Relaxed structures from a DFT study of B on Si's site next to interstitial Na in SiO2 (P3221)

They can include metastable forms, forms that only their symmetry keeps from distorting, and reference structures, such as a clean host or a free molecule. Many lattices were held, and may come from another functional. Learned potentials proposed many of the starting structures, and made any amorphous part.

A supercell with the defect (1 B, 1 Na, 96 O and 47 Si atoms, charge -1, net moment 1 μB), relaxed in HSE06:
145
Lattice="-12.2981 4.2602 0 -2.4596 -12.7805 0 7.3788 4.2602 10.8321" pbc="T T T"
Si -8.448 -6.333 0.028
Si -1.176 -1.976 0.03
Si -13.514 -6.242 0.129
Si -3.549 -6.229 0.057
Si -11.196 -2.115 0.176
O -6.907 -6.08 0.488
O -4.712 -10.244 0.62
O -2.1 -5.951 0.641
O -4.625 -1.793 0.64
O -7.092 2.442 0.674
O -12.021 2.569 0.657
O -9.751 -1.869 0.864
O -2.348 -11.148 1.084
O -12.313 -5.853 1.114
O -7.153 -2.339 1.07
O -9.58 1.708 1.096
O -4.645 1.692 1.131
O -2.167 -2.455 1.209
O -4.531 -6.705 1.255
O -12.272 -2.561 1.277
O -9.135 -6.909 1.37
Si -10.811 -6.624 1.564
Si -3.733 -10.776 1.783
Si -6.036 -6.511 1.777
B -1.327 -6.401 1.762
Si -3.643 -2.279 1.821
Si -11.006 2.012 1.785
Si -6.07 1.969 1.818
Si -8.549 -2.239 1.85
O -11.359 -7.957 2.395
O -1.951 -7.618 2.395
O 0.732 -3.613 2.404
O -6.534 -7.887 2.46
O -8.78 -3.668 2.545
O -4.157 -3.66 2.462
O -6.569 0.597 2.491
O -1.833 0.658 2.459
Na -0.049 -8.545 2.705
O -1.201 -5.397 2.793
O -3.603 -9.63 2.908
O -10.592 -5.533 2.88
O -6.082 -5.362 2.923
O 1.453 -1.134 2.936
O -3.628 -1.17 2.993
O -8.468 -1.117 3.007
O -5.951 3.102 2.951
Si -2.737 -8.418 3.526
Si -0.215 -4.366 3.477
Si -9.887 4.284 3.53
Si -7.477 -8.538 3.592
Si -9.727 -4.403 3.609
Si -5.115 -4.272 3.606
Si -7.522 0.009 3.648
Si -2.672 -0.048 3.633
O 1.448 1.174 4.143
O -10.8 -3.32 4.216
O -8.403 -7.452 4.323
O -1.07 -3.249 4.284
O -6 -3.102 4.275
O -8.446 1.173 4.258
O -3.716 -7.493 4.404
O -3.6 1.033 4.37
O -1.631 -9.12 4.544
O 0.796 -5.066 4.543
O -1.656 -0.711 4.693
O -4.092 3.578 4.739
O -8.862 -4.932 4.848
O -4.226 -4.937 4.774
O -6.604 -0.611 4.82
O -9.038 3.674 4.771
Si 1.336 -6.369 5.293
Si 1.279 2.285 5.296
Si -1.15 -2.08 5.38
Si -6.07 -1.994 5.447
Si -8.534 2.294 5.415
Si -8.48 -6.355 5.489
Si -3.672 -6.279 5.461
Si -3.647 2.217 5.459
O -2.162 -6.02 5.959
O -9.546 -1.806 6.003
O 0.289 -1.79 6.043
O 2.702 2.53 6.026
O -4.623 -1.744 6.101
O -7.09 2.515 6.086
O -2.204 2.46 6.112
O -7.061 -6.158 6.204
O 0.29 -6.812 6.443
O 0.243 1.779 6.431
O -7.084 -2.491 6.6
O -2.168 -2.517 6.553
O 2.756 -2.481 6.562
O -4.655 1.779 6.633
O -7.136 5.986 6.562
O -4.569 -6.693 6.738
Si -1.144 -6.511 7.108
Si 1.302 -2.256 7.207
Si -8.555 -2.239 7.206
Si -3.595 -2.246 7.244
Si -1.15 1.98 7.226
Si 3.706 2.007 7.183
Si -6.108 2.03 7.268
Si -6.034 -6.523 7.384
O -1.675 -7.878 7.766
O 3.24 -7.875 7.875
O -4.124 -3.627 7.876
O 0.815 -3.648 7.85
O 3.187 0.643 7.854
O -6.619 0.662 7.937
O -1.651 0.65 7.981
O -4.024 4.881 8.081
O -1.067 -5.389 8.259
O 3.783 -5.345 8.331
O 3.809 3.141 8.325
O -3.486 -1.132 8.398
O 1.361 -1.135 8.361
O -1.007 3.113 8.358
O -6.028 3.189 8.379
O -6.024 -5.325 8.466
Si 2.284 -8.519 9.002
Si -0.171 -4.257 8.972
Si 2.301 -0.016 9.036
Si -0.083 4.273 8.966
Si -5.012 -4.224 9.083
Si -7.579 0.013 9.066
Si -2.583 -0.019 9.136
Si -5.073 4.239 9.135
O 1.333 -7.384 9.626
O -1.1 -3.115 9.61
O 3.799 -3.111 9.73
O 1.354 1.12 9.678
O -6.01 5.403 9.73
O -1.036 5.359 9.661
O -5.839 -3.062 9.801
O -3.581 1.04 9.834
O 0.923 3.678 10.074
O -4.055 -4.929 10.16
O 0.691 -4.912 10.163
O -6.685 -0.663 10.214
O 3.252 -0.624 10.18
O 5.647 3.631 10.176
O -1.63 -0.665 10.269
O -4.229 3.534 10.298
Si 1.238 -6.279 10.796
Si 1.313 2.289 10.784
Si -1.145 6.47 10.825
